Simulation summary

PBEsol on r2SCAN+rVV10 geometries gives a free-standing (110) slab of tetragonal (P42/nmc) ZrO2 with 6 cation layers (indexed on a 3.6 × 3.6 × 5.2 Å cell, with 2 × (O replaced by 2 F) on each face per 26 Å² cell) (remark: not checked against measurements; it may have no barrier to the lower form; only metastable) a surface energy γ (mean of both faces, relative to the crystal and free HF and H2O at 0 K) of -1.23 J/m2, an energy above the monoclinic bulk (space group P21/c), with HF and H2O referenced to the free molecules at 0 K of -260.6 meV per cation, a substitution energy per O replaced with 2 F, relative to the clean slab, with HF as reactant and H2O as by-product (negative if exothermic) of -2.524 eV and a magnitude of the vacuum potential step across the slab of 0.11 eV. PBEsol on r2SCAN+rVV10 geometries predicts that a free-standing (100) slab of monoclinic (P21/c) HfO2 with 6 cation layers (at -1.5% biaxial strain, bare) (remark: not checked against measurements) has a surface energy γ (mean of both faces, relative to the equally strained crystal) of 1.86 J/m2, a ΔE vs. unstrained bulk m-phase (P21/c) of 533.7 meV per cation, an E_rel of the parent bulk at equal strain (ref. unstrained bulk m-phase, P21/c) of 21.9 meV per cation and a magnitude of the vacuum potential step across the slab of 0.00 eV.